compound	space group	method	result	measured
Na2ZnRh2O6 (sodium zinc rhodium oxide)	C2/m	DFT-HSE06	calculated smallest valence-to-conduction band separation at the same k-point 1.43 eV	-
spinel ZnGa2O4	Fd-3m	DFT-r2SCAN	K0 198 GPa	bulk modulus = 233 GPa (spinel)